Calculations on the reaction O-WCl4* + GeH4 → O-WHCl3* + GeH3Cl (ligand swap with a co-reactant; following O-H* + WCl5 → O-WCl4* + HCl; the grafted W is bonded to one O and one OH of the surface) on low-cristobalite SiO2(101) with 4.9 single silanol groups per square nanometre (1.63 nm² surface cell) with r²SCAN+rVV10 yield a d(W–H) at the TS (bond formed) of 1.76 Å, a d(Ge–Cl) at the TS (bond formed) of 2.53 Å, a TS bond length of the H–Ge bond that is cleaved of 2.02 Å, a TS bond length of the W–Cl bond that is cleaved of 2.46 Å and a lower bound on the magnitude of the imaginary frequency at the transition state of 237 1/cm.